Calculations on the Co(Zr) defect in monoclinic zirconium oxide [P21/c] (charge 0, spin 5/2, about C1 symmetry, nucleus: Co with 6 O at 1.84 to 2.15 Å, part of the defect and with the most spin) with DD-PBE0 on HSE06 geometries (remark: not checked against measurements) yield a ⁵⁹Co NQCC of 150 MHz.